Computed values

When orthorhombic InSbS3 (Pnma) is calculated with DFT (r2SCAN), the Frohlich mass (hole) is 1.1 m_e and the Frohlich mass (electron) is 0.61 m_e.
We ran r2SCAN + spin-orbit coupling on electrons in AgCd2AlS4 (I-42m) and found that its Seebeck coefficient at 900 K (doping 1e+18 per cm³) is -439 μV/K, its Seebeck coefficient at 900 K (doping 1e+19 per cm³) is -247 μV/K and its Seebeck coefficient at 900 K (doping 1e+20 per cm³) is -93 μV/K.
When orthorhombic Ba2MgSb2 (Cmc21) is calculated with r2SCAN and r2SCAN+rVV10, the electronic permittivity is 8.66, the ionic permittivity is 6.19, the refractive index is 2.94, the birefringence is 0.115, the reflectance below the gap is 0.243 and the electronic polarisability is 32.7 Å³ per formula unit.
When 33R-SiC is calculated with DFT (r2SCAN), the refractive indices for light polarised (across c) is 2.558 and the refractive indices for light polarised (along c) is 2.598. Experiment gives SiC (phase not stated) a refractive index of 2.68 (at 496 nm, in the basal plane) and a refractive index of 2.6696 (at 656.3 nm, along c, uniaxial polytype, not named).